First-principles data

When tetragonal Li5 P1 Te1 (space group No. 123) (lattice parameters set to Li5PSe values) is calculated with HSE06, the theoretical lowest direct bandgap is 2.402 eV and the harmonic mean of the directional hole effective masses is 0.434 mₑ.
When Cd5OTe4 (space group I-4m2) (at 0.5 GPa) is calculated with HSE06, the theoretical lowest direct bandgap is 1.277 eV.